diamond cubic elemental silicon (No. 227), Ti(i), charge +1, spin 3/2, about Td symmetry, nucleus: Si with 4 Si at 2.33 to 2.36 Å, 4.8 Å from the atom with the most spin, mean of 4 alike by r2SCAN on HSE06 geometries (remark: the isotropic part lacks core polarization) -> ²⁹Si a_iso -9.10 MHz, anisotropic ²⁹Si hyperfine constant b (A∥ = a + 2b) -0.27 MHz
β-trisilicon tetranitride (No. 176), Zn(Si), charge -1, spin 1/2, about Cs symmetry, nucleus: Si with 4 N at 1.73 to 1.74 Å, 3.34 Å from the atom with the most spin, mean of 2 alike by DD-PBE0 on HSE06 geometries (remark: the isotropic part lacks core polarization) -> ²⁹Si a_iso 2.66 MHz, anisotropic ²⁹Si hyperfine constant b (A∥ = a + 2b) -0.59 MHz